| crystal | case | theory | remark | log K at 25 °C |
|---|---|---|---|---|
| reaction [Hf(OH)$_{4}$(H$_{2}$O)$_{2}$] + C$_{6}$H$_{5}$NO$_{2}$ ⇌ [Hf(C$_{6}$H$_{4}$NO$_{2}$)(OH)$_{3}$(H$_{2}$O)$_{2}$] + H$_{2}$O in aqueous solution | ligand, in any protonation state: picolinate | r2SCAN-D4/SMD//B3LYP-D4 with no outer waters | not checked against measurements, and ωB97M-V/SMD's mean absolute error on binding constants is 9.3 log units | 5.1 |